{"formula": "Mn2Au5", "sg": "C2/m", "case": "(100) surface, 4.5 Å film", "xc": "DFT (PBEsol)", "surface formation energy [J m⁻²]": 1.5}